With r2SCAN+rVV10, we obtain for KAgIn₂Se₄ (R-3m) a net magnetization of 0.0 μ_B/atom.
Calculations on Ta₆O (C2/m) with r2SCAN yield a net magnetization of 0.0 μ_B/atom.
Calculations on Zr₂CI₂ (R-3m) with r2SCAN+D4 yield a net magnetization of 0.0 μ_B/atom.
Calculations on MnCu₃ (P6₃/mmc) with r2SCAN yield a net magnetization of 0.0 μ_B/atom.
Calculations on In₂GeSe (I-42d) with HSE06 yield a net magnetization of 0.0 μ_B/atom.
Calculations on TmSbTe (P4/nmm) with r2SCAN+rVV10 (remark: 4f moments left out) yield a net magnetization of 0.0 μ_B/atom.
With HSE06, we obtain for ScGa₃HO₅ (C2/m) a net magnetization of 0.0 μ_B/atom.
With r2SCAN, we obtain for CrVWO₆ (P4₂nm) a net magnetization of 0.0 μ_B/atom.
With HSE06, we obtain for MgPt₃O₆ (C2/m) a net magnetization of 0.0 μ_B/atom.
With r2SCAN, we obtain for BeAlAsTe (P3m1) a net magnetization of 0.0 μ_B/atom.
Calculations on Ti₂CuSn₄ (P4/mbm) with r2SCAN yield a net magnetization of 0.0 μ_B/atom.
Calculations on Bi₂As (Imma) with r2SCAN+rVV10 yield a net magnetization of 0.0 μ_B/atom.
With HSEsol, we obtain for K₂V₄O₁₀(TeO₃) (P1) a net magnetization of 0.0 μ_B/atom.
Calculations on AlTaO4 (I41md) with HSE06 yield a net magnetization of 0.0 μ_B/atom.
Calculations on CaCu2Al (R-3m) with r2SCAN yield a net magnetization of 0.0 μ_B/atom.
With r2SCAN, we obtain for In₃AsP₂ (Imm2) a net magnetization of 0.0 μ_B/atom.
With r2SCAN, we obtain for ditantalum boride (Fddd) a net magnetization of 0.0 μ_B/atom.
Calculations on BaSr₃OTe₃ (P4/nmm) with r2SCAN yield a net magnetization of 0.0 μ_B/atom.
Calculations on Sc₆Co₅Cu₃Sn₆ (P3m1) with r2SCAN yield a net magnetization of 0.0 μ_B/atom.
Calculations on RbNi₂P₂ (C2/m) with r2SCAN yield a net magnetization of 0.0 μ_B/atom.
With r2SCAN, we obtain for CuZnSe₂ (R3m) a net magnetization of 0.0 μ_B/atom.
Calculations on Ta₂Nb₂C₃S₂ (R3m) with r2SCAN+D4 yield a net magnetization of 0.0 μ_B/atom.
Calculations on Rb₂CdZn₂GeTe₆ (P2₁2₁2₁) with r2SCAN yield a net magnetization of 0.0 μ_B/atom.
Calculations on ZrAs (Fm-3m) with r2SCAN+rVV10 yield a net magnetization of 0.0 μ_B/atom.